Relaxed structures from a DFT study of interstitial O near the interface of Al2O3 on Si(001)

They can include metastable forms and reference structures, such as a clean host or a free molecule. Learned potentials proposed many of the starting structures, and made any amorphous part.

A periodic cell (Al54H4O94Si104, charge -1, net moment 1 μB), relaxed in r2SCAN:
256
Lattice="10.8885 0 0 0 10.8885 0 0.0498 0.3116 31.9149" pbc="T T T"
O 1.718 4.415 0.154
O 3.984 7.009 0.206
Si 8.26 2.569 0.55
Si 0.325 5.292 0.54
Si 5.983 10.365 0.489
Si 5.101 5.862 0.558
Si 10.548 0.356 0.712
Si 7.695 8.69 0.667
Si 2.988 8.132 0.861
H 3.377 3.196 1.354
Si 1.335 1.516 1.834
Si 9.569 4.142 1.819
Si 6.822 1.29 1.862
Si 6.775 6.919 1.884
Si 9.431 9.607 1.929
Si 4.193 4.266 2.042
Si 1.357 6.885 1.956
Si 4.291 9.645 2.002
Si 2.816 0.175 3.163
Si 5.566 2.798 3.236
Si 8.229 5.559 3.163
Si 0.012 8.291 3.241
Si 10.89 2.839 3.275
Si 8.181 0.1 3.366
Si 2.716 5.545 3.352
Si 5.523 8.243 3.395
Si 1.422 9.687 4.545
Si 4.129 1.507 4.605
Si 6.907 4.192 4.586
Si 9.542 6.923 4.603
Si 9.575 1.473 4.666
Si 1.365 4.177 4.673
Si 4.105 6.905 4.686
Si 6.859 9.613 4.736
Si 0.072 0.111 5.968
Si 5.462 0.129 5.998
Si 2.76 2.828 5.993
Si 8.225 2.856 6
Si 5.509 5.531 5.963
Si 0.018 5.577 5.987
Si 2.745 8.315 5.965
Si 8.229 8.254 6.038
Si 4.132 4.2 7.329
Si 1.394 6.949 7.339
Si 9.605 9.648 7.345
Si 1.406 1.466 7.362
Si 6.843 1.494 7.352
Si 9.569 4.216 7.37
Si 6.841 6.895 7.365
Si 4.102 9.649 7.356
Si 2.75 0.107 8.721
Si 8.23 0.126 8.686
Si 0.039 2.838 8.706
Si 5.479 2.859 8.697
Si 2.779 5.576 8.673
Si 8.209 5.565 8.726
Si 0.054 8.304 8.71
Si 5.477 8.28 8.696
Si 4.12 1.487 10.039
Si 1.408 4.217 10.036
Si 6.865 9.647 10.041
Si 9.565 1.484 10.094
Si 6.844 4.205 10.074
Si 4.129 6.918 10.075
Si 9.565 6.966 10.057
Si 1.389 9.65 10.105
Si 5.523 0.16 11.361
Si 2.744 2.829 11.379
Si 8.173 2.836 11.441
Si 0.047 5.602 11.366
Si 5.534 5.593 11.438
Si 2.757 8.27 11.424
Si 8.209 8.304 11.435
Si 0.026 0.123 11.475
Si 4.156 4.16 12.688
Si 9.536 4.28 12.703
Si 4.181 9.67 12.671
Si 1.401 1.507 12.809
Si 6.826 1.465 12.84
Si 1.375 6.918 12.791
Si 6.9 6.953 12.853
Si 9.514 9.668 12.855
Si 10.842 2.932 14.045
Si 2.82 5.504 14.001
Si 5.527 8.411 14.097
Si 2.851 10.976 14.051
Si 5.441 2.846 14.156
Si 8.272 5.565 14.219
Si 10.871 8.264 14.166
Si 8.147 0.139 14.28
Si 4.142 6.966 15.254
Si 1.439 4.181 15.359
Si 1.429 9.664 15.369
Si 9.496 1.659 15.519
Si 6.817 4.19 15.518
Si 4.092 1.461 15.553
Si 9.588 6.937 15.691
Si 6.762 9.672 15.722
Si 0.455 0.6 16.417
Si 2.151 2.274 16.561
Si 5.682 5.899 16.632
Si 2.665 8.129 16.613
Si 0.513 5.798 16.748
Si 7.944 2.738 17.024
Si 7.963 8.093 17.044
Si 5.588 0.428 17.085
O 1.572 7.004 17.189
O 6.841 6.89 17.315
O 6.964 1.386 17.51
H 4.874 5.351 17.739
H 0.141 0.319 17.85
O 3.59 8.729 17.786
O 2.196 2.361 18.233
O 0.416 5.033 18.201
O 8.503 8.751 18.422
O 8.253 3.377 18.456
O 5.186 0.386 18.727
Al 1.093 3.637 19.237
Al 1.634 0.87 19.289
O 1.529 10.045 19.286
Al 7.026 0.916 19.395
O 2.539 4.702 19.534
Al 3.74 8.307 19.45
O 8.789 0.641 19.612
O 5.447 7.671 19.578
O 0.368 2.065 19.72
Al 1.178 6.078 19.699
O 5.489 4.725 19.796
O 7.943 5.67 19.84
Al 8.65 9.674 19.942
Al 6.283 6.217 19.986
O 2.26 7.499 19.997
Al 7.595 3.822 20.114
O 10.701 7.234 20.076
O 6.579 2.314 20.315
O 6.901 10.204 20.318
Al 4.464 0.219 20.416
Al 0.873 8.804 20.353
O 2.917 1.06 20.515
Al 3.948 4.466 20.512
Al 9.836 1.629 20.644
O 0.345 4.7 20.574
Al 9.117 6.708 20.685
O 4.296 9.416 20.724
O 10.191 9.67 20.806
Al 6.045 8.736 20.99
O 9.059 3.174 21.13
O 8.085 8.169 21.104
O 4.166 3.084 21.573
O 6.109 6.679 21.756
O 5.213 0.769 21.943
O 3.439 5.55 21.931
O 6.927 4.098 22.039
O 10.589 0.966 22.107
Al 2.908 1.913 22.068
Al 5.854 2.535 22.058
Al 10.41 4.529 22.098
O 1.394 9.233 22.107
O 9.072 5.749 22.204
O 1.595 3.127 22.345
Al 10.666 10.046 22.533
Al 4.659 6.514 22.731
O 6.253 9.187 22.769
O 7.353 1.725 22.922
Al 8.337 3.16 22.943
Al 2.186 4.707 22.873
Al 8.211 8.499 22.923
O 0.731 5.659 23.003
Al 6.677 10.982 22.957
Al 7.224 5.61 23.083
O 10.002 8.31 23.17
O 8.413 10.287 23.245
O 3.984 8.009 23.261
O 2.221 0.95 23.362
Al 0.505 1.96 23.414
O 10.096 3.267 23.381
Al 2.416 8.796 23.427
O 5.194 2.75 23.945
Al 10.912 7.006 23.949
O 5.485 5.596 23.962
O 7.653 7.164 23.951
O 7.949 4.368 24.29
Al 4.961 9.216 24.293
O 10.901 10.699 24.309
O 2.975 4.238 24.36
O 5.664 10.879 24.512
O 1.466 7.851 24.584
Al 4.733 4.248 24.705
O 3.153 9.777 24.764
Al 9.224 10.514 24.841
Al 1.979 0.445 25.125
Al 4.952 1.465 25.1
O 0.959 2.139 25.215
O 10.275 6.106 25.33
Al 8.875 5.042 25.588
Al 7.392 7.688 25.645
O 5.692 8.289 25.627
O 8.519 9.076 25.609
Al 2.268 3.22 25.696
O 3.325 1.686 25.777
O 8.53 0.687 26.071
Al 2.023 8.46 26.212
O 5.838 2.08 26.498
O 4.423 4.34 26.484
O 7.764 6.108 26.452
O 1.85 4.802 26.572
O 1.519 10.237 26.614
O 3.465 7.413 26.75
O 9.883 4.179 26.793
Al 0.292 5.657 26.89
Al 7.315 1.402 27.082
Al 3.346 5.686 27.106
O 0.805 7.438 27.126
Al 8.216 9.787 27.266
Al 5.169 8.096 27.391
O 7.272 8.303 27.606
Al 4.735 2.887 27.723
O 9.887 9.775 27.782
Al 9.683 2.904 27.965
O 7.948 2.655 28.093
Al 0.609 10.737 28.086
O 7.092 10.896 28.127
Al 7.626 6.633 28.177
O 2.895 2.975 28.297
O 5.684 6.575 28.261
Al 10.616 8.221 28.281
O 4.713 9.41 28.366
O 10.648 1.472 28.472
O 9.457 6.982 28.618
O 0.486 5.176 28.671
O 4.738 1.361 28.764
O 5.66 3.864 28.916
O 3.286 5.44 28.913
Al 1.919 4.262 29.083
Al 5.558 10.708 29.077
O 0.794 9.198 29.237
O 2.086 0.42 29.263
O 7.969 5.293 29.309
Al 5.015 5.441 29.419
Al 3.21 1.715 29.544
Al 7.353 3.66 29.494
Al 9.807 5.428 29.62
O 9.707 3.506 29.658
Al 10.635 2.056 30.243
O 1.245 3.031 30.398
Al 1.541 10.139 30.444
O 5.718 10.783 30.823
O 5.543 5.592 31.036
O 0.274 0.376 31.073
O 3.471 2.491 31.132
O 10.458 6.026 31.128
O 7.448 3.178 31.15
H 8.192 8.629 31.203
O 2.39 9.372 31.641
O 9.626 1.898 31.883
Si 2.171 3.122 31.886

A periodic cell (Al54H4O94Si104, charge -2), relaxed in r2SCAN:
256
Lattice="10.8885 0 0 0 10.8885 0 0.0498 0.3116 31.9149" pbc="T T T"
O 9.487 1.494 0.197
O 1.457 4.208 0.193
O 3.902 7.022 0.175
Si 6.042 10.41 0.513
Si 10.686 0.453 0.579
Si 8.269 2.522 0.606
Si 0.218 5.228 0.605
Si 5.04 5.911 0.582
Si 2.813 8.123 0.747
Si 7.734 8.712 0.713
Si 2.55 3.121 0.79
Si 6.778 1.321 1.919
Si 9.489 4.115 1.901
Si 6.743 6.952 1.887
Si 4.19 9.648 1.864
Si 9.548 9.664 1.854
Si 1.358 1.512 1.994
Si 4.082 4.306 2.047
Si 1.313 6.839 1.981
Si 2.79 0.11 3.218
Si 5.455 2.801 3.23
Si 8.147 5.553 3.193
Si 10.865 8.273 3.238
Si 8.21 0.098 3.324
Si 5.43 8.281 3.33
Si 10.844 2.832 3.351
Si 2.685 5.578 3.415
Si 4.082 1.484 4.628
Si 6.817 4.181 4.589
Si 9.492 6.92 4.603
Si 1.385 9.638 4.575
Si 9.525 1.464 4.703
Si 1.33 4.183 4.707
Si 4.074 6.946 4.703
Si 6.827 9.622 4.668
Si 0.037 0.095 5.983
Si 5.455 0.125 5.995
Si 2.716 2.816 6.017
Si 8.16 2.852 6.009
Si 5.458 5.542 5.977
Si 10.862 5.581 6.005
Si 2.71 8.31 6.013
Si 8.168 8.258 6.018
Si 4.091 4.196 7.34
Si 9.555 9.636 7.343
Si 1.366 1.452 7.378
Si 6.807 1.487 7.372
Si 9.522 4.209 7.371
Si 1.356 6.937 7.364
Si 6.805 6.895 7.369
Si 4.084 9.654 7.365
Si 2.726 0.104 8.739
Si 8.198 0.116 8.705
Si 10.884 2.83 8.719
Si 5.442 2.858 8.714
Si 2.74 5.562 8.699
Si 8.174 5.56 8.738
Si 5.446 8.277 8.714
Si 10.898 8.3 8.723
Si 4.089 1.485 10.056
Si 9.533 1.473 10.109
Si 1.37 4.202 10.052
Si 6.814 4.198 10.088
Si 4.099 6.909 10.088
Si 9.535 6.954 10.072
Si 1.358 9.641 10.112
Si 6.835 9.639 10.059
Si 5.493 0.152 11.383
Si 2.716 2.823 11.404
Si 10.904 5.589 11.39
Si 2.728 8.262 11.441
Si 10.888 0.111 11.493
Si 8.144 2.827 11.462
Si 5.505 5.584 11.461
Si 8.182 8.294 11.456
Si 4.135 4.147 12.711
Si 9.512 4.263 12.725
Si 4.153 9.661 12.689
Si 1.377 1.493 12.824
Si 1.353 6.904 12.805
Si 6.802 1.452 12.86
Si 6.875 6.941 12.872
Si 9.492 9.654 12.87
Si 2.8 5.492 14.025
Si 10.82 2.916 14.072
Si 5.505 8.404 14.119
Si 2.829 10.968 14.078
Si 5.421 2.832 14.185
Si 8.248 5.546 14.243
Si 10.853 8.254 14.184
Si 8.125 11.007 14.3
Si 4.125 6.953 15.269
Si 1.421 4.165 15.379
Si 1.406 9.659 15.386
Si 9.476 1.635 15.535
Si 6.802 4.165 15.547
Si 4.077 1.444 15.581
Si 9.574 6.92 15.697
Si 6.739 9.66 15.747
Si 0.429 0.584 16.445
Si 2.14 2.261 16.597
Si 5.662 5.877 16.648
Si 2.653 8.128 16.624
Si 0.501 5.79 16.761
Si 7.955 8.073 17.046
Si 5.574 0.418 17.13
Si 7.94 2.711 17.058
O 1.554 7.005 17.164
O 6.845 6.859 17.287
O 6.95 1.371 17.529
H 4.858 5.336 17.758
O 3.593 8.718 17.782
H 0.098 0.283 17.862
O 0.417 5.021 18.196
O 2.215 2.346 18.252
O 8.518 8.73 18.401
O 8.306 3.361 18.462
O 5.169 0.368 18.758
Al 1.623 0.856 19.312
Al 1.05 3.638 19.264
O 1.529 10.032 19.255
Al 7.02 0.872 19.447
Al 3.772 8.265 19.443
O 5.48 7.649 19.522
O 8.783 0.605 19.608
O 2.497 4.684 19.58
O 0.338 2.052 19.658
O 5.408 4.74 19.795
Al 1.18 6.063 19.755
O 7.952 5.628 19.855
Al 8.661 9.616 19.95
Al 6.283 6.178 19.985
O 2.281 7.481 19.987
O 10.721 7.226 20.088
Al 7.684 3.787 20.159
O 6.602 2.324 20.293
O 6.92 10.134 20.304
Al 0.889 8.802 20.363
O 2.881 1.034 20.546
Al 4.422 11.073 20.454
Al 9.846 1.586 20.636
Al 3.91 4.445 20.562
O 0.258 4.706 20.553
Al 9.168 6.621 20.727
O 4.305 9.371 20.72
O 10.207 9.653 20.782
Al 6.061 8.666 20.996
O 8.14 8.108 21.104
O 9.103 3.121 21.156
O 4.145 3.031 21.576
O 6.108 6.715 21.712
O 5.283 0.734 21.893
O 10.673 0.945 22.028
Al 5.869 2.522 22.047
O 6.968 4.091 22.015
O 3.449 5.518 21.985
Al 2.786 1.96 22.064
O 1.4 9.241 22.107
Al 10.54 4.418 22.173
O 9.138 5.661 22.238
O 1.541 3.215 22.314
Al 10.63 10.053 22.522
Al 4.691 6.503 22.721
O 6.279 9.153 22.75
O 7.403 1.695 22.869
Al 8.243 8.468 22.928
Al 6.722 10.949 22.881
Al 8.369 3.135 22.963
Al 2.238 4.682 23
O 0.785 5.645 23.041
Al 7.285 5.578 23.099
O 8.44 10.266 23.134
O 4.018 7.984 23.247
O 10.038 8.308 23.172
O 2.167 0.953 23.342
Al 2.474 8.814 23.4
O 10.11 3.157 23.456
Al 0.422 1.754 23.589
O 5.319 2.766 23.879
O 5.552 5.582 23.904
O 7.688 7.135 23.95
Al 0.071 7.016 23.956
O 10.726 10.881 24.243
O 7.98 4.346 24.303
Al 5.024 9.22 24.273
O 3.064 4.132 24.425
O 5.813 10.867 24.477
O 1.518 7.883 24.566
O 3.29 9.851 24.62
Al 4.832 4.238 24.68
Al 9.09 10.591 24.807
Al 2.242 0.469 25.124
Al 5.173 1.481 25.054
O 1.112 2.077 25.315
O 10.297 6.113 25.312
O 8.452 9.127 25.538
Al 8.902 5.047 25.602
O 5.718 8.293 25.624
O 3.542 1.605 25.655
Al 7.413 7.689 25.655
Al 2.402 3.147 25.887
O 8.441 0.709 26.086
Al 2.012 8.44 26.232
O 5.991 2.243 26.418
O 4.643 4.537 26.427
O 1.531 10.201 26.422
O 1.915 4.936 26.517
O 7.805 6.117 26.468
O 3.507 7.505 26.733
O 9.889 4.227 26.835
Al 0.327 5.707 26.877
Al 3.448 5.78 26.997
O 0.782 7.475 27.105
Al 7.297 1.408 27.213
Al 8.149 9.836 27.255
Al 5.277 8.182 27.44
Al 4.869 3.044 27.609
O 7.306 8.296 27.569
O 2.962 3.029 27.7
O 9.841 9.697 27.716
Al 0.461 10.731 27.817
Al 9.621 2.949 28.007
O 10.424 1.421 28.13
O 6.979 10.873 28.127
O 7.912 2.679 28.238
Al 7.724 6.638 28.21
O 5.786 6.658 28.349
Al 10.675 8.25 28.349
O 4.688 9.436 28.416
O 4.77 1.559 28.623
O 0.601 5.285 28.645
O 9.51 7.009 28.703
O 1.658 0.74 28.779
Al 2.05 4.29 28.776
O 3.379 5.469 28.788
O 5.647 3.96 28.949
O 0.934 9.335 29.082
Al 3.097 1.633 29.19
O 8.12 5.202 29.274
Al 5.219 10.82 29.305
Al 5.026 5.54 29.435
O 10.147 3.416 29.644
Al 7.282 3.692 29.567
Al 9.951 5.373 29.627
Al 0.419 1.952 29.693
O 1.936 2.932 29.906
Al 1.909 10.297 30.23
O 3.488 11.13 30.279
O 6.084 10.941 30.844
O 0.523 0.61 30.98
O 5.51 5.604 31.078
O 7.522 3.253 31.202
O 10.408 6.007 31.187
H 8.159 8.616 31.241
O 1.987 9.158 31.552
H 3.456 2.783 31.685

A periodic cell (Al54H4O94Si104, charge -2), relaxed in r2SCAN:
256
Lattice="10.8885 0 0 0 10.8885 0 0.0498 0.3116 31.9149" pbc="T T T"
O 1.419 4.2 0.213
O 3.807 6.982 0.172
O 9.391 1.504 0.254
Si 5.942 10.386 0.47
Si 10.572 0.447 0.603
Si 8.172 2.538 0.607
Si 0.175 5.217 0.614
Si 4.968 5.893 0.575
Si 7.656 8.705 0.703
Si 2.512 3.122 0.82
Si 2.705 8.052 0.786
Si 4.099 9.627 1.815
Si 6.679 1.307 1.891
Si 9.416 4.12 1.893
Si 6.666 6.946 1.882
Si 9.464 9.644 1.866
Si 1.298 1.492 1.971
Si 1.242 6.788 2.049
Si 4.026 4.309 2.081
Si 2.727 0.092 3.199
Si 5.389 2.785 3.238
Si 8.081 5.555 3.191
Si 8.123 0.093 3.313
Si 10.783 2.821 3.332
Si 5.347 8.28 3.313
Si 10.793 8.261 3.253
Si 2.628 5.551 3.466
Si 4.014 1.463 4.626
Si 6.762 4.169 4.587
Si 9.424 6.909 4.614
Si 1.328 9.628 4.573
Si 9.46 1.453 4.686
Si 1.262 4.149 4.723
Si 4.021 6.942 4.715
Si 6.751 9.609 4.662
Si 5.392 0.113 5.996
Si 10.865 0.087 5.975
Si 2.656 2.79 6.026
Si 8.108 2.843 6.006
Si 5.406 5.531 5.98
Si 10.802 5.567 6.01
Si 2.653 8.304 6.018
Si 8.101 8.253 6.019
Si 4.037 4.181 7.337
Si 9.5 9.626 7.338
Si 1.308 1.432 7.385
Si 6.755 1.475 7.367
Si 9.468 4.195 7.377
Si 1.303 6.924 7.364
Si 6.752 6.882 7.375
Si 4.029 9.643 7.372
Si 2.675 0.091 8.746
Si 8.15 0.107 8.704
Si 5.394 2.848 8.713
Si 10.835 2.818 8.723
Si 2.691 5.55 8.699
Si 8.127 5.55 8.742
Si 5.396 8.266 8.719
Si 10.848 8.29 8.721
Si 4.046 1.473 10.057
Si 9.488 1.46 10.113
Si 1.326 4.191 10.054
Si 6.77 4.186 10.091
Si 4.053 6.894 10.091
Si 9.492 6.942 10.073
Si 1.312 9.625 10.116
Si 6.791 9.627 10.06
Si 5.453 0.143 11.384
Si 2.677 2.814 11.404
Si 10.865 5.58 11.393
Si 2.687 8.249 11.444
Si 8.104 2.817 11.465
Si 5.466 5.574 11.464
Si 8.144 8.285 11.458
Si 10.848 10.988 11.497
Si 4.099 4.135 12.712
Si 9.476 4.251 12.729
Si 4.117 9.647 12.689
Si 1.344 1.481 12.825
Si 1.317 6.892 12.811
Si 6.767 1.44 12.862
Si 6.842 6.93 12.874
Si 9.458 9.64 12.876
Si 2.769 5.482 14.027
Si 10.792 2.908 14.074
Si 5.476 8.396 14.12
Si 2.799 10.957 14.08
Si 5.389 2.822 14.185
Si 8.217 5.537 14.248
Si 10.823 8.244 14.193
Si 8.096 10.998 14.303
Si 4.101 6.941 15.268
Si 1.396 4.152 15.383
Si 1.379 9.651 15.394
Si 9.455 1.624 15.537
Si 6.77 4.157 15.548
Si 4.056 1.427 15.582
Si 9.552 6.904 15.707
Si 6.717 9.647 15.75
Si 0.406 0.575 16.459
Si 2.124 2.248 16.597
Si 2.639 8.122 16.626
Si 5.637 5.87 16.653
Si 0.489 5.781 16.771
Si 7.921 2.709 17.05
Si 5.563 0.408 17.134
Si 7.937 8.062 17.052
O 1.539 7.001 17.174
O 6.824 6.846 17.298
O 6.941 1.363 17.528
H 4.824 5.339 17.763
O 3.596 8.71 17.772
H 0.074 0.27 17.875
O 0.431 5.011 18.208
O 2.233 2.342 18.251
O 8.507 8.726 18.402
O 8.284 3.365 18.452
O 5.172 0.359 18.764
Al 1.651 0.861 19.322
Al 1.084 3.634 19.268
O 1.565 10.037 19.256
Al 7.032 0.876 19.442
Al 3.786 8.279 19.439
O 5.493 7.662 19.522
O 8.797 0.609 19.602
O 2.536 4.679 19.57
O 0.358 2.053 19.658
Al 1.208 6.061 19.749
O 5.455 4.737 19.798
O 7.972 5.639 19.848
Al 8.675 9.623 19.945
Al 6.306 6.195 19.974
O 2.301 7.482 19.979
Al 7.671 3.795 20.15
O 10.743 7.222 20.078
O 6.606 2.317 20.3
O 6.931 10.143 20.311
Al 0.914 8.799 20.35
O 2.916 1.053 20.547
Al 4.448 11.077 20.465
Al 9.857 1.599 20.627
Al 3.948 4.448 20.56
O 0.311 4.703 20.569
Al 9.184 6.633 20.715
O 4.318 9.375 20.729
O 10.232 9.654 20.766
Al 6.073 8.673 21.003
O 9.108 3.132 21.134
O 8.161 8.118 21.099
O 4.184 3.049 21.602
O 6.126 6.725 21.707
O 5.291 0.738 21.92
O 10.688 0.95 22.018
O 6.987 4.095 22.021
O 3.467 5.528 21.97
Al 2.842 1.958 22.077
Al 5.899 2.521 22.066
O 1.434 9.238 22.092
Al 10.551 4.447 22.174
O 9.156 5.676 22.228
O 1.573 3.19 22.331
Al 10.677 10.056 22.503
Al 4.71 6.504 22.718
O 6.301 9.161 22.756
O 7.438 1.694 22.86
Al 8.393 3.143 22.949
Al 8.277 8.47 22.917
Al 6.747 10.953 22.897
Al 2.265 4.679 22.989
O 0.812 5.647 23.05
Al 7.305 5.585 23.1
O 8.467 10.266 23.14
O 10.071 8.313 23.157
O 2.211 0.935 23.332
O 4.044 7.987 23.255
O 10.132 3.172 23.429
Al 2.505 8.831 23.398
Al 0.475 1.787 23.544
O 5.39 2.758 23.927
O 5.576 5.583 23.898
O 7.715 7.147 23.946
Al 0.108 7.031 23.957
O 10.798 10.863 24.225
O 8.013 4.355 24.303
Al 5.052 9.22 24.28
O 3.117 4.106 24.384
O 5.842 10.867 24.497
O 1.547 7.905 24.568
O 3.318 9.851 24.636
Al 4.868 4.239 24.694
Al 9.166 10.577 24.784
Al 2.245 0.484 25.125
Al 5.166 1.465 25.079
O 1.123 2.102 25.27
O 10.303 6.161 25.314
O 8.524 9.123 25.544
Al 8.932 5.071 25.599
O 5.761 8.297 25.63
O 3.539 1.615 25.663
Al 7.455 7.699 25.653
Al 2.396 3.191 25.858
O 8.505 0.711 26.047
Al 2.063 8.452 26.232
O 4.673 4.526 26.43
O 1.929 5.03 26.369
O 5.931 2.143 26.525
O 7.827 6.131 26.47
O 1.594 10.216 26.458
O 9.938 4.245 26.812
O 3.555 7.506 26.758
Al 0.372 5.734 26.857
Al 3.455 5.758 26.976
Al 7.393 1.46 27.141
O 0.828 7.499 27.113
Al 8.246 9.834 27.234
Al 5.284 8.162 27.431
O 2.906 3.119 27.637
O 7.361 8.327 27.583
Al 4.754 2.954 27.668
O 9.914 9.73 27.74
Al 0.586 10.726 27.884
Al 9.727 2.96 27.982
O 10.578 1.45 28.095
O 7.107 10.937 28.12
O 8.005 2.699 28.184
Al 7.761 6.651 28.212
O 5.833 6.668 28.37
Al 10.717 8.254 28.362
O 4.781 9.489 28.377
O 0.655 5.25 28.616
O 9.557 6.998 28.683
O 4.66 1.484 28.799
Al 2.098 4.252 28.827
O 3.402 5.463 28.778
O 1.76 0.689 28.939
O 5.655 3.909 28.928
O 0.962 9.315 29.139
Al 5.569 10.819 29.106
O 8.15 5.201 29.259
Al 5.053 5.511 29.412
Al 7.314 3.686 29.515
O 10.195 3.404 29.643
Al 9.993 5.365 29.608
Al 3.139 1.482 29.686
Al 0.464 1.938 29.713
O 1.986 2.918 29.98
Al 1.757 10.26 30.441
O 6.01 10.908 30.793
O 3.182 11.187 30.934
O 0.333 0.574 30.98
O 5.459 5.583 31.077
O 7.49 3.234 31.153
O 10.413 6.004 31.172
H 8.1 8.601 31.237
O 1.743 8.996 31.646
H 3.493 2.842 31.741
